First-principles data

TaSi2 in P6222, C40 structure, uniaxial tension along [0001], all other stress components relaxed | r²SCAN | transverse strain (along [2-1-10], at 15% tensile strain): -2.4 %
AlN in P63mc, periodically ordered alloy containing 1 C_N per 8 N lattice sites, wurtzite-type Al8N7C, charge-neutral Cm cell, uniaxial tensile stress along [0001] | r²SCAN (remark: the structure may change to another form before the highest stress; the cell distorts with no load, and only one orientation of that was followed) | transverse strain (along [11-20], at 5.9% tensile strain): -1.9 % | transverse strain (along [11-20], at 8.4% tensile strain): -2.2 % | transverse strain (along [11-20], at 10.9% tensile strain): -2.4 % | transverse strain (along [11-20], at 13.4% tensile strain): -2.5 % | transverse strain (along [11-20], at 15.9% tensile strain): -2.6 %
TaKO3 in Pm-3m, cubic perovskite, uniaxial tension along [100], lateral stresses relaxed | r²SCAN (remark: past the first instability in r2SCAN) | transverse strain (perpendicular to the load and to [010], at 15% tensile strain): -1.7 % | transverse strain (perpendicular to the load and to [010], at 17.5% tensile strain): -1.9 % | transverse strain (perpendicular to the load and to [010], at 20% tensile strain): -2.1 % | transverse strain (perpendicular to the load and to [010], at 22.5% tensile strain): -2.2 % | transverse strain (perpendicular to the load and to [010], at 25% tensile strain): -2.4 % | transverse strain (perpendicular to the load and to [010], at 27.5% tensile strain): -2.5 %
BaF2 in Fm-3m, fluorite structure, uniaxial tension along [100], all other stress components relaxed | r²SCAN | transverse strain (along [010], at 1% tensile strain): -0.3 % | transverse strain (along [010], at 2.5% tensile strain): -0.8 % | transverse strain (along [010], at 5% tensile strain): -1.6 % | transverse strain (along [010], at 7.5% tensile strain): -2.3 % | transverse strain (along [010], at 10% tensile strain): -3.0 % | transverse strain (along [010], at 12.5% tensile strain): -3.6 %
WC in P-6m2, WC-type structure, in tension along [0001], other stresses relaxed | r²SCAN | transverse strain (along [2-1-10], at 1% tensile strain): -0.2 % | transverse strain (along [2-1-10], at 2.5% tensile strain): -0.4 % | transverse strain (along [2-1-10], at 5% tensile strain): -0.8 % | transverse strain (along [2-1-10], at 7.5% tensile strain): -1.1 % | transverse strain (along [2-1-10], at 10% tensile strain): -1.5 % | transverse strain (along [2-1-10], at 12.5% tensile strain): -1.8 %
Cu in Fm-3m, periodically ordered alloy containing 1 Ca_Cu per 16 Cu lattice sites, neutral Im-3m Cu15Ca cell, [110] uniaxial tensile loading, all other stresses relaxed to zero | r²SCAN | transverse strain (perpendicular to the load and to [001], at 1% tensile strain): 0.1 % | transverse strain (perpendicular to the load and to [001], at 2.5% tensile strain): 0.4 % | transverse strain (perpendicular to the load and to [001], at 3.8% tensile strain): 0.6 % | transverse strain (perpendicular to the load and to [001], at 4.4% tensile strain): 0.8 % | transverse strain (perpendicular to the load and to [001], at 5% tensile strain): 0.9 % | transverse strain (perpendicular to the load and to [001], at 6.1% tensile strain): 1.2 %
NiSi2 in Fm-3m, fluorite structure, uniaxial tension along [110], all other stress components relaxed | r²SCAN (remark: past the first instability in r2SCAN) | transverse strain (perpendicular to the load and to [001], at 17.5% tensile strain): -1.6 % | transverse strain (perpendicular to the load and to [001], at 20% tensile strain): -2.0 % | transverse strain (perpendicular to the load and to [001], at 22.5% tensile strain): -3.0 % | transverse strain (perpendicular to the load and to [001], at 25% tensile strain): -4.8 % | transverse strain (perpendicular to the load and to [001], at 27.5% tensile strain): -11.3 %